{"compound": "Hf3NbO8", "space_group": "#65", "method": "HSE06", "density of states within about 0.4 eV of the Fermi level [states/eV per atom]": 0.254}
{"compound": "ordered GeS0.25Se1.5Te0.25", "space_group": "#156", "method": "r2SCAN+D3(BJ)", "formation energy [eV/atom]": -0.14}
{"compound": "ordered In0.75Al0.25P0.75As0.25", "space_group": "#25", "system": "at the lattice parameters of Ga3AlP3As", "method": "r²SCAN", "elastic Debye temperature [K]": 284.8}
{"compound": "As2Au5Sn", "space_group": "#71", "method": "HSE06", "density of states within about 0.2 eV of the Fermi level [states/eV per atom]": 0.284}
{"compound": "Sr2HfMoO6", "space_group": "Fm-3m", "method": "r²SCAN", "density [g/cm³]": 6.865, "mean distance to the nearest neighbour [Å]": 2.170, "lattice constant a [Å]": 8.082, "mean distance from the Sr site to its 12 nearest neighbours [Å]": 2.858}
{"compound": "FePtF6", "space_group": "P-31c", "method": "PBEsol", "lowest optical phonon at the zone centre (negative if imaginary) [cm⁻¹]": -191.0}
{"compound": "ZnSiO3", "space_group": "Pnma", "method": "r2SCAN+D3(BJ)", "electron effective mass [m_e]": 0.34}
{"compound": "C6H16B2Cl4N2", "space_group": "P-1", "method": "HSE06+D3", "volume [Å³/atom]": 9.9}